orthorhombic platinum palladium nickel silicide (PtPd3Ni2Si3) in Amm2 by DFT (r2SCAN) → mean density of states in a window of roughly ±0.2 eV centred on EF 0.210 states/eV per atom
YSc4N5 in I4/mmm by DFT (PBEsol) → mean density of states in a window of roughly ±0.4 eV centred on EF 0.042 states/eV per atom
alpha-GeSe in Pnma, sheet, 2 layers by rev-vdW-DF2 (remark: doubtful) → energy of cleavage 0.47 J/m^2
AlN in F-43m, (110) surface, 18.6 Å film by hybrid DFT (HSE06) → E_vac − E_CBM 2.33 eV [expt.: AlN (phase not stated): electron affinity = 1.9 eV (clean surface, approximate)]
hexagonal Mg2STe in P-6m2 by PET-OMAD-S (machine-learned potential) → volume per atom 21.6 Å³/atom
orthorhombic magnesium zinc oxide (MgZn2O3) in Imm2, (010) surface plane, 4.9 Å thick film by DFT (PBE) → surface energy σ 0.94 J/m^2
triclinic TiGeSi2N4O2 in P1 by PBE+U → electron effective mass 2.04 m₀
orthorhombic indium gallium aluminum phosphide (InGa2AlP4) in Amm2 by DFT (r2SCAN) → a-axis lattice constant 3.930 Å, unit-cell parameter b 7.861 Å, c lattice constant 11.15 Å
monoclinic palladium gold copper silicide (Pd2Au3Cu2Si3) in P2/m by LAK → mean density of states in a window of roughly ±0.4 eV centred on EF 0.299 states/eV per atom
rhombohedral SiC in R-3m, (11-20) surface plane, 9.3 Å thick film by DFT-LDA → work function 5.03 eV [expt.: SiC (hexagonal (listed as wurtzite), P63mc): work function = 4.4 eV]
orthorhombic intermetallic AuIn4 in Ccce by DFT-LDA → computed band gap Eg 0.00 eV
orthorhombic zirconium titanium niobium nitride (ZrTiNbN3) in Imm2, (010) surface plane, 4.4 Å thick film by DFT (PBEsol) (remark: doubtful: it includes the strain energy of another functional's geometry) → surface energy σ 1.66 J/m^2